DFT results

Na3MgPd2Cd4 [P4/mbm] was studied in r2SCAN, where its V/N equals 21.9 Å³ per atom.